DFT results

According to ωB97X-D3(BJ), the gas-phase abstraction Ir(EtCp)(chd) + OH → Ir(cyclo[C(CHCH3)CHCHCHCH])(chd) + H2O (chd: 1,3-cyclohexadiene) has a doublet TS entropy relative to isolated reactants (T = 298 K, p = 1 bar) of -143.3 J/(mol K) and a zero-point energy correction to the activation enthalpy from separated reactants (doublet pathway) of -2.4 kJ mol⁻¹.